We ran r²SCAN on the recoil ejection of F from the surface of initially bare Si(100), with buckled dimers (p(2×2)), then modified (added HF: 6.8 per nm²) (kick along the outward normal to the F atom, which has 1 F-Si bond to the surface and is outermost, 1.18 nm² cell at 0 K) (remark: this method missed its lab check on differences between elements' cohesive energies) and found that its rigid dissociation energy for loss of neutral F (no atoms relaxed) is 6.73 eV.
When the recoil ejection of H from the surface of α-cristobalite SiO2(101) with 4.9 Si-CH3 per nm² (1.63 nm² slab at 0 K, outermost H launched along the outward normal, 1 bond to substrate C) is calculated with RPBE on r²SCAN geometries (remark: not checked against measurements), the rigid dissociation energy for loss of neutral H (no atoms relaxed) is 4.79 eV.
When the recoil ejection of SiCl3 from the surface of Si<sub>0.5</sub>Ge<sub>0.5</sub>(100)(2×1) with one H at each end of every dimer, after taking up 4.9 × 10¹⁴ HCl/cm² (whole SiCl<sub>3</sub> group kicked along the outward surface normal, 1 Si–Ge bond to the surface, group's Si atom 1.18 Å below the topmost atom, 1.22 nm² cell, 0 K) is calculated with RPBE on r²SCAN geometries (remark: not checked against measurements), the rigid separation energy of neutral SiCl<sub>3</sub> from the surface (no atoms relaxed) is 2.15 eV.
When the recoil ejection of F from the surface of initially bare TiN(100), then modified (N replaced by 3 F: 1.4 per nm²) (0.71 nm² slab at 0 K, outermost F launched along the outward normal, 1 bond to substrate Ti) is calculated with r²SCAN+rVV10 on r²SCAN geometries (remark: not checked against measurements), the rigid dissociation energy for loss of neutral F (no atoms relaxed) is 6.16 eV.
When the recoil ejection of Cl from the surface of β-Si3N4(0001) with 6.0 Cl and 6.0 NH per nm² (kick along the outward normal to the Cl atom, which has 1 Cl-Si bond to the surface and is outermost, 1.50 nm² cell at 0 K) is calculated with r²SCAN+rVV10 on r²SCAN geometries (remark: not checked against measurements), the rigid dissociation energy for loss of neutral Cl (no atoms relaxed) is 4.99 eV.
We ran r²SCAN+rVV10 on r²SCAN geometries on the recoil ejection of Hf from the surface of rearranged form of bare monoclinic HfO2(001) (T = 0 K, cell area A = 1.06 nm², outward recoil ⊥ surface, Hf bound to 5 substrate O atoms, height −0.92 Å relative to the topmost atom) (remark: not checked against measurements) and found that its rigid dissociation energy for loss of neutral Hf (no atoms relaxed) is 23.56 eV.